compound	space group	case	method	remark	defect formation energy [eV]
monoclinic Ca₅Ag	C2/m	neutral Ag vacancy defect (Vac_Ag), 36-atom cell, Ca-rich	DFT-PBEsol	-	0.37
tetragonal InAs	P4₂/mnm	neutral In vacancy defect (Vac_In), 32-atom cell, In-rich	r2SCAN+D3(BJ)	doubtful	3.86
orthorhombic TiNbWRu	Pmmm	neutral Nb antisite on the Ru site (Nb_Ru), 32-atom cell, from the pure elements	DFT-PBEsol	-	1.20
tetragonal Fe₃PtNi₄	I4/mmm	neutral Fe vacancy defect (Vac_Fe) (next to 2 Fe, 8 Ni and 2 Pt), 32-atom cell, from the pure elements	MACE-MPA-0 (machine-learned potential)	-	1.46
beta-CsBiS₂	-	neutral S vacancy defect (Vac_S) (6-fold site), 32-atom cell, from the pure elements	DFT-r2SCAN	-	1.82
V3Ru	Fm-3m	neutral V vacancy (next to 4 Ru and 4 V), 32-atom cell, Ru-rich	DFT-PBEsol	-	3.23
orthorhombic Fe₇CoB₄	Amm2	neutral Co antisite on the B site (Co_B), 36-atom cell, from the pure elements	r2SCAN+rVV10	-	2.13
orthorhombic Ti₃Pt₃GeSi₂	Imm2	neutral Ge vacancy defect (Vac_Ge), 36-atom cell, from the pure elements	SevenNet-l3i5 (machine-learned potential)	-	2.05
CuMnGaS3	P1	neutral Cu-on-S antisite (next to 2 Cu, 1 Ga and 1 Mn), 36-atom cell, from the pure elements	DFT-HSE06	doubtful: it includes the strain energy of another functional's geometry	3.93
hexagonal Hf₄GePN₂	P6̄m2	neutral P vacancy defect (Vac_P), 32-atom cell, from the pure elements	DFT-HSE06	doubtful: it includes the strain energy of another functional's geometry	3.39
tetragonal W₂RuB₂	P4/mbm	neutral Ru antisite on the W site (Ru_W), 30-atom cell, from the pure elements	DFT-r2SCAN	-	0.06
HfTiGe2O8	Imm2	neutral Ti-on-Ge antisite (site 2 of 2), 24-atom cell, from the pure elements	DFT-r2SCAN	-	-4.86
orthorhombic RbAsO₂	Pbcm	neutral As vacancy defect (Vac_As), 32-atom cell, from the pure elements	AM05	doubtful: it includes the strain energy of another functional's geometry	5.26
tetragonal La₂Ni₃AgSi₄	P4̄m2	neutral native Ag interstitial (Agᵢ), 30-atom cell, from the pure elements	DFT-r2SCAN	-	1.91
orthorhombic CoPt₃Cu₂	Pmm2	neutral Co antisite on the Pt site (Co_Pt) (next to 4 Co, 1 Cu and 7 Pt), 36-atom cell, from the pure elements	DFT-HSE06	doubtful: it includes the strain energy of another functional's geometry	-0.17
monoclinic K₂CdPbO₄	P2/m	neutral interstitial H atom (Hᵢ), 32-atom cell, from the pure elements	DFT-HSE06	doubtful: it includes the strain energy of another functional's geometry	0.17
hexagonal Fr₃TeSe	P6̄	neutral Se vacancy defect (Vac_Se), 30-atom cell, from the pure elements	DFT-PBEsol	-	0.91
orthorhombic NbMoSi	Pnma	neutral Mo vacancy defect (Vac_Mo), 24-atom cell, from the pure elements	mBEEF	doubtful: it includes the strain energy of another functional's geometry	1.61
rhombohedral PdNi₃Ga₃Al	R3	neutral Ga antisite on the Pd site (Ga_Pd), 32-atom cell, from the pure elements	DFT-PBEsol	-	1.42
tetragonal Ba₂ZnGa₄Ge₃	P4̄m2	neutral Ba vacancy defect (Vac_Ba), 30-atom cell, from the pure elements	DFT-HSE06	doubtful: it includes the strain energy of another functional's geometry	2.91
CdGa2SiO6	P-3m1	neutral Si-on-Ga antisite, 40-atom cell, from the pure elements	MACE-MPA-0 (machine-learned potential)	-	-2.12
Ti2HfNb2C5	R3m	neutral Hf vacancy, 40-atom cell, from the pure elements	DFT-r2SCAN	doubtful: the cell's symmetry or starting geometry may have kept it from a lower structure	7.71
trigonal ZrRuAl	P31m	neutral Al vacancy defect (Vac_Al), 27-atom cell, from the pure elements	DFT-PBEsol	-	2.86
monoclinic ordered Sc₀.₈₇₅Al₀.₁₂₅N	P2/m	neutral Sc vacancy defect (Vac_Sc) (site 1 of 5), 32-atom cell, from the pure elements	SevenNet-0 (machine-learned potential)	-	7.58